Crystal, Space group, System, Method, Remark, Result, experiment
SnSiO4, Pmn21, -1% biaxial strain in the (001) plane, PBE, -, reciprocal of the direction-averaged inverse hole effective mass 1.569 m0; strain-induced change in total energy 2.400 meV per atom; mean biaxial stress (tension positive) -3.570 GPa, -
ZrTiO4, Pc, -3.6% biaxial strain in the (010) plane, LDA, -, reciprocal of the direction-averaged inverse hole effective mass 1.520 m0; strain-induced change in total energy 24.57 meV per atom, -
21R-silicon carbide, -, "+1.6% biaxial strain in the (10-10) plane, other dimensions held", PBEsol, -, reciprocal of the direction-averaged inverse hole effective mass 0.632 m0; strain-induced change in total energy 9.151 meV per atom; mean biaxial stress (tension positive) 8.654 GPa, unstrained SiC (phase not stated): hole mass 1 m_e
WMo3Te8, Pmm2, -, r2SCAN+rVV10, doubtful, reciprocal of the direction-averaged inverse hole effective mass 1.358 m0, -